Computed values

Calculations on Li₂MnSe₄Si (I4̄2m, tetragonal) ((001) plane strained biaxially by +1.5%) with PET-OMat-S (machine-learned potential) yield a volume of 23.8 Å³ per atom.